Crystal & Symmetry & Case & Theory & Remark & Result \\
\hline
HfZrO4 & Pc & Al on Zr's site next to a vacancy of O, polar orthorhombic phase, Hf and Zr in alternate (001) planes, charge +2, spin 1/2, on the O site with 2 Hf and 2 Zr at a mean 2.19 Å, about C1 symmetry, nucleus: Zr with 7 O at 2.04 to 2.29 Å, 3.69 Å from the atom with the most spin & r2SCAN on HSE06 geometries & the isotropic part is numerically unsure by about 3 MHz; the isotropic part lacks core polarization; in a test radical the isotropic part was over 25% off the all-electron value & ⁹¹Zr isotropic hyperfine coupling constant 3.87 MHz \\
InGaZnO4 (amorphous, low density, 4.75 g/cm³) & - & O atom (bonded to 2 In and 1 Ga at 1.84 to 2.21 Å), quenched sample no. 6, free of defects & HSE06 on r2SCAN geometries & such values missed their lab check; a learned potential made the glass & ¹⁷O quadrupolar coupling constant C_Q 6.49 MHz \\
hydroxylated m-ZrO2(-111) with 4.5 bridging OH/nm² & - & reaction O-H* + MoCl5 → O-MoCl4* + HCl at a full inhibitor layer of acetic acid (bound by AcOH + OH* → C2H3O2* + H2O; 4.5 per nm²), less one molecule per cell,, 1.33 nm² of surface per supercell & optB88-vdW//r2SCAN+rVV10 & not checked against measurements; an unconfirmed saddle & transition-state energy relative to the separated reactants -0.47 eV; activation energy from the adsorbed state 0.65 eV; transition-state energy difference between the inhibited and uninhibited surfaces (inhibited − uninhibited, each at its best site) 1.41 eV \\
Ag at the coincidence interface of Mo(001) with TiN(001) & - & one solute atom per 0.79 nm², matched at 8:9 surface cells, rotated by 45°, TiN strained by -0.7% and -0.7% & GGA-PBEsol & not checked against measurements; an idealized interface, with no sites tried inside the TiN & solute segregation energy to the lowest-energy site from a substitutional site in bulk Mo (negative if bound) -2.23 eV \\
gas-phase dissociation CF3CHFCF3⁻ (much stretched) → i-C3F7 + H⁻ & - & parent molecule: 1,1,1,2,3,3,3-heptafluoropropane & ωB97M-V//ωB97X-D3(BJ) & not checked against measurements & ΔE of dissociation at 0 K 3.71 eV \\
single In adatom on the Ru(0001) surface & - & - & r2SCAN+rVV10 & the program warned about an electronic state & hcp-hollow energy minus fcc-hollow energy -0.043 eV \\
Σ9 (7 7 10)/(-1 -1 14)[1-10] asymmetric tilt grain boundary in bcc W & - & - & r2SCAN + Landauer transport & this method missed its lab check; may not be converged & resistance–area product (RA) 1.74 fΩ m²; mean reflection coefficient for electrons arriving from the (7 7 10) grain 59.1 %; mean reflection coefficient for electrons arriving from the (-1 -1 14) grain 61.0 %; Landauer conductance per unit cross-sectional area 0.3442 ×10¹⁵ S/m² \\
the gas-phase reaction Ru(cyclo[CHCHCHCHN])(EtCp) + Si(NH2)4 → Ru(NHSi(NH2)3)(EtCp) + cyclo[CHCHCHCHNH] & - & second reactant: a molecular model of an amino group; surface modeled: silicon nitride & PBE0-D3(BJ)//ωB97X-D3(BJ) & not checked against measurements; the new group bends back onto the metal, which a surface may not allow & heat of reaction ΔH at 298 K 102.5 kJ/mol \\
copper & #225 & surface step with line direction [1-12] on the (110) plane, non-reconstructed (5 3 -1) vicinal slab, 1 ML step height, 4.1 Å terrace width & LDA on rescaled PBEsol geometries & rough, as it depends on the slab's thickness; such dipoles came out smaller than the few measured ones & step dipole moment per repeat unit (positive when it reduces the work function) 0.015 D \\
iridium & #225 & C_i-N_i defect pair, supercell of 108 sites, d(C–N) = 2.16 Å, 3 host neighbors in common, CN(C–Ir) = 6, CN(N–Ir) = 4 & PBEsol on rescaled r2SCAN geometries & not checked against measurements; may not be converged with the cell's size & binding energy (positive for attraction) -1.291 eV \\
magnesium on hafnium's site in a stack of monoclinic HfO2(001) sandwiched between Ti3AlC(001) electrodes & - & at interface 1, 2.9 Å from the electrode's outer plane, bonded to 6 O, 7.5×10¹³ per cm² & r²SCAN & one site in one model & Bader electron transfer from the defect to the electrode -0.30; closest-neighbor bond length of the Mg atom, to O 1.95 angstrom; atoms-in-molecules (AIM) net charge on the magnesium atom 1.76 e \\
gas-phase reaction BiMe2F → BiMe2 + F & - & - & ωB97M(2)//PBE0-D3(BJ) & not checked against measurements & bond dissociation enthalpy, ΔH_298 420.4 kJ/mol \\